1. LaRuIrB2 in No. 119, manganese replacing ruthenium, 11.1% Mn: PBEsol average DOS within approximately ±0.4 eV of the Fermi level 0.425 states/eV per atom
2. ZrV4W in No. 216, neutral zirconium-site vacancy, 24-atom cell: PBEsol average DOS within approximately ±0.4 eV of the Fermi level 1.328 states/eV per atom
3. Au5Ag5Sn2 in C2/m: BEEF-vdW average DOS within approximately ±0.4 eV of the Fermi level 0.283 states/eV per atom
4. La2AlSi2 in No. 127: BEEF-vdW average DOS within approximately ±0.4 eV of the Fermi level 0.508 states/eV per atom
5. VHfNbC3 in No. 156, neutral vanadium-site vacancy, 24-atom cell: r²SCAN (remark: doubtful: the average over energy may be far from the value at the Fermi level itself, and can even change the other way) average DOS within approximately ±0.4 eV of the Fermi level 0.300 states/eV per atom
6. MgZrAu6 in No. 12, neutral gold antisite on the zirconium site, 32-atom cell: HISS average DOS within approximately ±0.4 eV of the Fermi level 0.288 states/eV per atom
7. ScCoSn4 in Fmmm, Rh substituting for Co, 1 in 4: PBEsol average DOS within approximately ±0.4 eV of the Fermi level 0.524 states/eV per atom
8. MgLaCu2Si2 in No. 12, neutral lanthanum-site vacancy, 24-atom cell: HSE06 average DOS within approximately ±0.4 eV of the Fermi level 0.299 states/eV per atom
9. InGa4As2Sb3 in R3m, Se substituting for Sb (site 3 of 3), 1 in 9: HSE06 average DOS within approximately ±0.4 eV of the Fermi level 0.133 states/eV per atom
10. LaTa2Ir2 in No. 139, gold replacing iridium, 1 in 10: r²SCAN average DOS within approximately ±0.4 eV of the Fermi level 0.613 states/eV per atom
11. Ni5InSn2 in No. 65: HSE06 average DOS within approximately ±0.4 eV of the Fermi level 0.396 states/eV per atom, energy of mixing ΔE_mix (reference states: Ni5In3 and Ni5Sn3, both in space group Cmmm) -1.549 meV atom⁻¹
12. NbVMo2B4 in Amm2, Al substituting for B (site 1 of 3), 1 in 12: HSE06 average DOS within approximately ±0.4 eV of the Fermi level 0.338 states/eV per atom
13. FePt3 in No. 123, cobalt replacing platinum (site 2 of 2), 1 in 24: r²SCAN average DOS within approximately ±0.4 eV of the Fermi level 0.663 states/eV per atom, spin polarisation of the electronic states near the Fermi level 2.44 %, largest atomic spin magnetic moment 3.629 Bohr magnetons
14. LaRuIn in No. 157, neutral lanthanum antisite on the ruthenium site (next to 3 In and 6 La), 27-atom cell: r2SCAN+SOC average DOS within approximately ±0.4 eV of the Fermi level 0.705 states/eV per atom
15. Heusler LiNi2Ge: MS-B86bl average DOS within approximately ±0.4 eV of the Fermi level 0.594 states/eV per atom
16. NiCuAl3 in No. 156: vdW-DF-C09 average DOS within approximately ±0.4 eV of the Fermi level 0.201 states/eV per atom
17. Ca2ZnGa4Al3 in No. 115, cadmium replacing zinc, 1 in 4: vdW-DF3-opt1 average DOS within approximately ±0.4 eV of the Fermi level 0.228 states/eV per atom
18. ordered W1.5Mo1.5CrN4 in No. 156, carbon replacing nitrogen (site 8 of 8), 4.17% C: PBEsol average DOS within approximately ±0.4 eV of the Fermi level 0.475 states/eV per atom
19. V5Se4 in No. 87, cobalt replacing vanadium (12-fold site), 1 in 15: HSE06 average DOS within approximately ±0.4 eV of the Fermi level 0.448 states/eV per atom
20. FrRhF6 in R-3, Cl substituting for F, 1 in 18: PBEsol (remark: doubtful: the cell isn't fully relaxed) average DOS within approximately ±0.4 eV of the Fermi level 0.538 states/eV per atom, spin polarisation of the electronic states near the Fermi level -87.69 %, net magnetic moment of the simulation cell (spin only) 6 Bohr magnetons, largest atomic spin magnetic moment 1.032 Bohr magnetons
21. Sc4ZrNi2Bi in Fmmm, Sn substituting for Bi, 1 in 4: r2SCAN+SOC average DOS within approximately ±0.4 eV of the Fermi level 0.965 states/eV per atom
22. ordered Hf0.875Zr0.125N in No. 2, neutral hafnium-site vacancy (site 1 of 4), 32-atom cell: HSE06 average DOS within approximately ±0.4 eV of the Fermi level 0.216 states/eV per atom
23. Ti2PtGe2 in No. 127: r2SCAN+SOC average DOS within approximately ±0.4 eV of the Fermi level 0.651 states/eV per atom
24. TiPdNi4 in No. 216: TM average DOS within approximately ±0.4 eV of the Fermi level 1.082 states/eV per atom
25. Ca3Ta3WN8 in No. 166: PBEsol average DOS within approximately ±0.4 eV of the Fermi level 0.362 states/eV per atom
26. BaAu4In6 in P-6m2, neutral H interstitial, 33-atom cell: HSE06 average DOS within approximately ±0.4 eV of the Fermi level 0.319 states/eV per atom
27. Co2AlSi2 in P-3m1, Ir substituting for Al, 1 in 6: HSEsol average DOS within approximately ±0.4 eV of the Fermi level 0.260 states/eV per atom
28. MnFePdNi in No. 156: WC (remark: doubtful) average DOS within approximately ±0.4 eV of the Fermi level 1.192 states/eV per atom, spin polarisation of the electronic states near the Fermi level 3.54 %, largest atomic spin magnetic moment 1.399 Bohr magnetons
29. LaSc3Zn4 in No. 123: PBEsol average DOS within approximately ±0.4 eV of the Fermi level 0.927 states/eV per atom
30. Y4AuAl3 in No. 123, neutral yttrium self-interstitial, 32-atom cell: r²SCAN (remark: doubtful) average DOS within approximately ±0.4 eV of the Fermi level 0.617 states/eV per atom
31. Ti3TaNb3C7 in No. 160: r2SCAN-L average DOS within approximately ±0.4 eV of the Fermi level 0.310 states/eV per atom
32. Hf5Si3 in No. 193, lithium replacing silicon, 1 in 12: r2SCAN+rVV10 average DOS within approximately ±0.4 eV of the Fermi level 0.492 states/eV per atom